Task: estimate the DFT-r2SCAN result for MgNbNi₄ (space group F-43m).
Answer: real part of the relative permittivity at 633 nm 1.8 and imaginary part of the dielectric function at 633 nm 21

Q: What does DFT-r2SCAN give for LaIr₃Al₂ (space group P6/mmm)?
A: The real part of the relative permittivity at 633 nm is -4.4 and the imaginary part of the dielectric function at 633 nm is 14.